Ga2Mg3Se6 (C2)
functional: r2SCAN meta-GGA
computed band gap: 2.06 eV

Fm-3m Al (100) deposited on I4/mmm Ca4As2O (001)
functional: r²SCAN+rVV10
remark: this method failed a lab check: work of separation
work of separation: 0.837 J/m²

AsBr3Ca3 (Pm-3m)
functional: r2SCAN meta-GGA
bulk modulus: 38 GPa

Cmce P (010) covered by F-43m CuCl (110)
functional: r²SCAN+rVV10 with HSE06 band edges
valence offset (film less substrate): -0.717 eV
conduction offset (film less substrate): 1.25 eV

I4/mcm CuAl2 (101) deposited on Pm-3m RbAu (110)
functional: r²SCAN+rVV10
shortest distance across: 2.52 Å
interface dipole: 2.22 eV

I4/mmm Ba3In2O6 (001) deposited on Fd-3m Ge (110), fit 2
functional: r²SCAN+rVV10
work of separation: 0.670 J/m²
shortest distance across: 1.92 Å
interface dipole: -2.47 eV

Nb2O5 (110)/Pt (111) interface
functional: r²SCAN+rVV10 with HSE06 band edges
electron barrier: 1.74 eV

Pm-3m SmRh (110) deposited on P42/mnm Bi2MgO6 (110)
functional: r²SCAN+rVV10
shortest distance across: 2.01 Å
interface dipole: -3.08 eV

SnSe2/Mo0.75W0.25S2 van der Waals heterostructure
functional: r²SCAN+rVV10 with HSE06 band edges
remark: this method failed a lab check: barrier for holes
hole barrier from the lower sheet into the upper: 0.352 eV

P-3m1 CaZn2As2 (10-11) covered by P31c Ge3N4 (10-10)
functional: r²SCAN+rVV10 with HSE06 band edges
valence offset (film less substrate): -2.05 eV
conduction offset (film less substrate): 0.560 eV

R-3c ZnCO3(10-14) on R-3 CaMgC2O6(10-14)
functional: r²SCAN+rVV10 with HSE06 band edges
valence offset (film less substrate): 0.723 eV
conduction offset (film less substrate): -0.635 eV

Pnma CaMnO3(010) on Fm-3m LiCl(100)
functional: r²SCAN+rVV10 with HSE06 band edges
valence offset (film less substrate): -0.291 eV
conduction offset (film less substrate): -6.27 eV

I41/a HfGeO4 (001) deposited on Fm-3m LiCl (100)
functional: r²SCAN+rVV10
work of separation: 1.09 J/m²
shortest distance across: 1.91 Å
interface dipole: 0.705 eV

Fd-3m Ca2Ta2O7 (110) covered by P42/nmc ZrO2 (001), fit 3
functional: r²SCAN+rVV10 with HSE06 band edges
valence offset (film less substrate): -1.40 eV
conduction offset (film less substrate): 0.583 eV

Al0.6875Ga0.3125As0.5625P0.4375/AlP heterojunction grown on GaP(001)
functional: HSE06+SOC
electron barrier from the first layer into the second: -0.242 eV
hole barrier from the first layer into the second: 0.647 eV
computed first layer's gap: 1.80 eV
computed second layer's gap: 2.20 eV

P63/mmc Tb(10-11) on P63mc CdSe(10-10)
functional: r²SCAN+rVV10
shortest distance across: 2.76 Å
interface dipole: -1.46 eV

Pnnm In4Se3 (010) covered by P41212 SiO2 (100)
functional: r²SCAN+rVV10 with HSE06 band edges
valence offset (film less substrate): -3.53 eV
conduction offset (film less substrate): 3.40 eV

Fm-3m Pt(111) on Cmcm Zr3AlN(001)
functional: r²SCAN+rVV10
work of separation: 5.32 J/m²
shortest distance across: 2.37 Å
contact potential: 1.76 eV

P-31m Ta2N(0001) on F-43m AlSb(111)B
functional: r²SCAN+rVV10
shortest distance across: 2.75 Å
interface dipole: -0.0159 eV

P63/mmc La (0001) deposited on P2/c YTaO4 (001)
functional: r²SCAN+rVV10
remark: this method failed a lab check: work of separation
work of separation: 1.45 J/m²

Cmcm NiB (010) deposited on P42/nmc ZrO2 (001)
functional: r²SCAN+rVV10
shortest distance across: 1.95 Å
interface dipole: 0.393 eV

Cmcm NiB (010) deposited on F-43m GaN (100)
functional: r²SCAN+rVV10
shortest distance across: 1.38 Å
interface dipole: -2.05 eV

Fm-3m Al (100) deposited on I4/mcm CoSn2 (110)
functional: r²SCAN+rVV10
work of separation: 1.89 J/m²
shortest distance across: 2.36 Å
contact potential: -0.130 eV

P-3m1 Sc2C(0001) on F-43m AlSb(111)B
functional: r²SCAN+rVV10
remark: this method failed a lab check: work of separation
work of separation: 2.55 J/m²